1. RbSnIO6 (P6322), (0001) surface: r2SCAN meta-GGA (remark: may be polar) specific surface energy 0.90 J/m^2
2. LiTi4N5 (C2/m), (31-2) surface: r2SCAN meta-GGA vacuum work function 3.14 eV
3. Ba2NiWO6 (Fm-3m), neutral O vacancy: r2SCAN meta-GGA vacancy-induced change in total magnetic moment 0.00 μ_B
4. Ca2CdTe3 (calcium cadmium telluride) (Cc, no. 9): r2SCAN+rVV10 enthalpy of formation -1.21 eV per atom
5. ScHf5N6 (scandium hafnium nitride) (C2/m, no. 12), dilute limit of Cl doping: r2SCAN meta-GGA heat of solution of chlorine on the nitrogen sublattice 1.54 eV, heat of solution of chlorine on the nitrogen sublattice at the solubility limit 4.42 eV, volume change per Cl atom substituting for N 11.2 Å³
6. Cs3P2 (cesium phosphide) (C2/c, no. 15), (11-1) facet: the study of adsorption in HSE06+D4 (starting from r2SCAN+rVV10's structures) CO adsorption energy (HSE06+D4) -1.07 eV
7. Y4BeI5 (yttrium beryllium iodide) (C2/m, no. 12): r2SCAN meta-GGA volume 33.4 Å^3/atom
8. Gd-Hg compound GdHg5 (Cmmm, no. 65): r2SCAN meta-GGA density ρ 13.30 g/cm3, energy relative to competing phases 10 meV atom⁻¹, cohesive energy of the solid 1.32 eV per atom, total density of states (TDOS) at EF 0.47 per eV per atom
9. BeCdSi2N4 (I-4, no. 82): r2SCAN meta-GGA computed bandgap 3.54 eV
10. stannite ZnCu2SiTe4 (I-42m, no. 121): HSE06 hybrid DFT computed minimum direct band gap 1.17 eV, bandgap calculated with spin–orbit coupling (SOC) 0.89 eV, density ρ 5.64 g/cm3, energy relative to competing phases -7 meV atom⁻¹ [experiment: band gap = 1.47 eV (stannite, 300 K, direct), density = 5.77 g/cm³ (stannite, 300 K, X-ray)]
11. Hf3Si (hafnium silicide) (P42/n, no. 86), element: Hf: r2SCAN, initial state alone mean initial-state Hf 4f7/2 core-level binding energy 13.78 eV, range of initial-state Hf 4f7/2 binding energies across sites 0.25 eV
12. In2GeTe4 (I-4): r2SCAN+rVV10 magnetic moment per atom 0.00 Bohr magnetons per atom